Formula, Symmetry, Functional, Remark, Result
ordered CdTe₀.₂₅Se₀.₇₅, "Pmm2, no. 25", HSE06, -, "complexity factor of the holes in HSE06 1.3; hole mass in HSE06, in the lightest direction 0.20 mₑ; hole mass in HSE06, in the heaviest direction 2.26 mₑ; least vertical distance from the holes' band to the next, near its edge, in HSE06 0.09 eV; assured complexity factor of the holes in HSE06 1.3; assured density-of-states mass of the holes in HSE06 0.56 mₑ"
cubic CdS (100)/tetragonal Ba₂OTe (001) junction, -, r2SCAN+rVV10, -, work of separation 0.709 J/m²; shortest distance across 2.77 Å; interface dipole 1.17 eV
hexagonal Mg (0001)/skutterudite IrAs₃ (100) junction, -, r2SCAN+rVV10, this method failed a lab check: work of separation, work of separation 1.88 J/m²
monoclinic NbTe₂ (201̄)/cubic ZnS (100) junction, -, r2SCAN+rVV10, this method failed a lab check: work of separation, work of separation 0.326 J/m²
tetragonal BaTiO₃ (100)/rhombohedral MgAl₂Se₄ (0001) junction, -, r2SCAN+rVV10, -, work of separation 0.314 J/m²; shortest distance across 3.13 Å; interface dipole 0.309 eV
trigonal BaZnO₂ (011̄2)/tetragonal Ba₂SnO₄ (001) heterojunction, -, r2SCAN+rVV10 with HSE06 band edges, -, valence offset (film less substrate) 0.396 eV; conduction offset (film less substrate) -0.0450 eV
orthorhombic ZrGeTe₄ (010)/cubic SrF₂ (110) heterojunction, -, r2SCAN+rVV10 with HSE06 band edges, -, valence offset (film less substrate) 4.05 eV; conduction offset (film less substrate) -4.38 eV
GaAs/In₀.₁₂₅Al₀.₈₇₅As₀.₇₅P₀.₂₅ heterojunction grown on GaAs(001), -, HSE06 + spin-orbit coupling, -, electron barrier from the first layer into the second 0.106 eV; hole barrier from the first layer into the second 0.533 eV; calculated first layer's gap 1.30 eV; calculated second layer's gap 1.94 eV